First-principles data

| crystal | space group | case | theory | result |
|---|---|---|---|---|
| H₂Cd₂SiO₅ | No. 44 | - | MACE-MPA-0 (machine-learned potential) | E_f -1.72 eV atom⁻¹ |
| PtPdSi₄ | No. 166 | shear strain of +4.5% between the [1-100] and [0001] directions | MS2 | near-Fermi-level density of states (DOS, window half-width ≈ 0.2 eV) 0.415 states/eV per atom |